Be3HgTe2S2 in Cmm2
functional: MACE-MPA-0 (machine-learned potential)
transverse speed of sound in a polycrystal: 2.341 km/s
elastic Debye temperature: 280.0 K

IrMo4RuTaW in Pmm2, orthorhombic
functional: r2SCAN
transverse speed of sound in a polycrystal: 2.950 km/s
elastic Debye temperature: 393.5 K